Computed values

formula, space group, system, functional, remark, result
Pt2B, -, "(10-11) thin film, roughly 10 Å in thickness, outermost Pt sites occupied by Au", hybrid DFT (HSE06), -, density of states within about 0.2 eV of the Fermi level 0.210 states/eV per atom
trirutile-type nickel tantalate(100) slab, -, 9.5 Å thick film, hybrid DFT (HSE06), -, mean distance to the nearest neighbour 1.912 Å; distance between the film's outermost nuclei 9.165 Å; shortest distance between two atoms 1.802 Å
Mg2Cd2Hg4Te3Se5, "I4mm, #107", -, mBEEF, -, density of states within about 0.4 eV of the Fermi level 0.370 states/eV per atom
CaCuSn(100) slab, "P4/nmm, #129", 8.9 Å thick film, DFT (r2SCAN), -, surface energy 0.9 J/m2
MgYAuCu, "F-43m, #216", -, r2SCAN+D3(BJ), -, formation energy -0.5 eV/atom
Pb6SnSe7, C2/m, "neutral Pb-on-Se antisite (site 2 of 4), 42-atom cell, from the pure elements", r2SCAN+rVV10, -, formation energy 3.0 eV
elpasolite Cs2NaBiF6, Fm-3m, "neutral Cs vacancy, 30-atom cell", hybrid DFT (HSE06), -, calculated widest gap near the Fermi level 5.719 eV; calculated gap between filled and empty levels 0.000 eV; net spin moment of the cell 1 μB; largest spin moment on one atom 0.105 μB
Y5ZrSb6, "C2/m, #12", -, r2SCAN+SOC, -, density of states within about 0.4 eV of the Fermi level 0.265 states/eV per atom
MgSc4Ag, -, "(101) thin film, roughly 13 Å in thickness, outermost Sc sites occupied by Zr", EV93, -, density of states within about 0.2 eV of the Fermi level 1.376 states/eV per atom
CoAg2Cu2, "I4/mmm, #139", -, GAM, -, density of states within about 0.2 eV of the Fermi level 0.756 states/eV per atom; spin polarisation near the Fermi level -62.78 %; largest spin moment on one atom 1.837 μB
MnSe, P63mc, "(10-10) surface, 3.6 Å film", DFT (r2SCAN), not the ground state, ionization energy 4.6 eV
TaRu5, "C2/c, #15", -, AM05, -, density of states within about 0.4 eV of the Fermi level 0.999 states/eV per atom
Nb3WMo2, Cm, "(010) surface, 8.0 Å film", DFT (PBEsol), -, density of states within about 0.2 eV of the Fermi level 1.045 states/eV per atom
MnPtCu2, "I4/mmm, #139", "substitutional gallium on the copper site, doped with 25% gallium", DFT (r2SCAN), -, lattice constant a 3.768 Å; lattice constant c 7.646 Å; mean distance from the doped site to its 12 nearest neighbours 2.684 Å; change in volume per atom 2.511 %
LaAlGe2(001) slab, "Cmcm, #63", 9.4 Å thick film, DFT (PBEsol), -, work function 3.7 eV
Rb2Na2ThO4, C2/m, "neutral H interstitial, 27-atom cell, from the pure elements", AM05, doubtful: it includes the strain energy of another functional's geometry, formation energy 0.8 eV
niobium monosulfide, "P-3m1, #164", "substitutional iodine on the sulfur site, substitution level 1/18", TASK, -, density of states within about 0.4 eV of the Fermi level 0.579 states/eV per atom
KRhSe2, P-3m1, "(10-10) surface, 16.5 Å film", DFT (r2SCAN), -, surface energy 0.5 J/m2
SrIr5Zn7, C2, "Au substituting for Zn (next to 5 Ir, 1 Sr and 4 Zn), 1 in 14", DFT (r2SCAN), -, density of states within about 0.4 eV of the Fermi level 0.559 states/eV per atom
CaPtAs, P-6m2, -, DFT (r2SCAN), -, volume 21 Å³/atom
ordered Ge0.375Si0.625, "P-4m2, #115", "substitutional aluminum on the silicon site (next to 2 Ge and 2 Si), substitution level 1/20", DFT (PBEsol), -, substitution energy 0.6 eV
Mg2AgPd3Al4, "P1, #1", -, DFT (r2SCAN), -, volume 16 Å³/atom
MoO3-II, P21/m, "P substituting for Mo, 1 in 8", r2SCAN+rVV10, -, substitution energy 3.1 eV
Ge6TeSe5, Cm, "(010) surface, 17.8 Å film", SevenNet-0 (machine-learned potential), -, surface energy 0.2 J/m2
CrMoAs2(110) slab, "Pmc2_1, #26", 11.6 Å thick film, DFT (r2SCAN), doubtful, net magnetic moment 0.5 μB/atom
WPt3(001) slab, "Pmmn, #59", 9.7 Å thick film, DFT (PBEsol), -, work function 5.4 eV
NbIr8, "I4/mmm, #139", -, TM, -, density of states within about 0.2 eV of the Fermi level 0.871 states/eV per atom
MoPd9Ag2, P4/mmm, "In substituting for Ag, 1 in 4", hybrid DFT (HSE06), -, density of states within about 0.4 eV of the Fermi level 0.536 states/eV per atom
CuGeF6, "P-1, #2", "neutral copper-site vacancy, vs. pure elements, 32 atoms/cell", SOGGA11, doubtful: it includes the strain energy of another functional's geometry, formation energy 3.4 eV
ordered Cd0.5Zn0.5Te, "P3m1, #156", "neutral antisite zinc on the cadmium sublattice, vs. pure elements, 36 atoms/cell", SevenNet-l3i5 (machine-learned potential), -, formation energy -0.1 eV
Mg4AgCu, "I422, #97", -, DFT (LDA), -, density of states within about 0.2 eV of the Fermi level 0.338 states/eV per atom
ordered PbSe0.4Te0.6(100) slab, "I4/mmm, #139", 4.5 Å thick film, HSE12, -, ionization energy 5.2 eV